Simulation summary

With r2SCAN+rVV10, we obtain for Si on B's site in free-standing monolayer h-BN (remark: the conduction band edge is a weakly bound state; such values missed their lab check) an Ec − ε(1+/0) of 4.15 eV and an Ec − ε(0/1−) of 1.30 eV. With HSE06 ΔSCF on r2SCAN+rVV10 geometries, we obtain for a C atom (in C7H10HfN; bonded to 3 H and N) of the adsorbed product of the step O-Hf(C5H5)(NMe2)2* → O-Hf(C5H5)(NMeCH2)* + HNMe2 (earlier: HfCp(NMe2)3 binds at O-H and loses NMe2 as HNMe2) on α-cristobalite SiO2(101) with 4.9 single silanols per nm² (coverage 0.61 per nm²) (remark: not checked against measurements; the product may have lower forms) a ΔEB(C 1s) relative to C bound to one N and 3 H in gaseous (C5H5)Hf[N(CH3)2]3 of -0.34 eV.